formula; space group; case; functional; result
monoclinic TaNbO₅; P2/m, monoclinic; shear strain of +2.25% between the [001] and [010] directions; HSE06@PBE; calculated E_g^dir 3.838 eV
cubic Mo₆TiPt; Pm3̄, cubic; -; DFT (PBEsol); "density 11.09 g cm⁻³; avg. NN distance r_NN 2.536 Å; a 4.968 Å; mean bond length between the Ti site and its 12 nearest neighbours 2.771 Å"
SnO; -; sheet, uniaxial Δa/a_0 = -0.5%, with a the shortest lattice vector; DFT (PBEsol); ionization potential (IP) 5.5 eV
trigonal Ge₃SSeTe; P3m1, trigonal; -; DFT-LDA; ΔH_f -0.2 eV per atom
monoclinic InAuS₃; Cc, monoclinic; (001) biaxial strain, ε = +1.5%; PET-OMAD-S (machine-learned potential); "strain energy 1.406 meV atom⁻¹; average of the two in-plane principal stresses (tension taken as positive) 0.630 GPa"
In2Al2AsSb3; Pmm2; -0.8% biaxial strain in the (100) plane; DFT (PBE); average electron effective mass 0.05 mₑ
orthorhombic HfVO₄; Cmmm, orthorhombic; -1.5% axial strain along [001] at fixed cross-section; DFT (PBE); "density of states N(E) averaged over approximately E_F ± 0.2 eV 0.547 states/eV per atom; spin polarization P close to the Fermi level 100 %; largest atomic spin magnetic moment 1.024 μB; strain energy 3.795 meV atom⁻¹; uniaxial stress σ (positive in tension) -6.474 GPa"
monoclinic LiCrS₂; C2/m, monoclinic; +1% [001] uniaxial strain; DFT (PBEsol); "maximum first-shell Li–neighbour separation r_max 2.579 Å; mean strain normal to the load axis -0.167 %"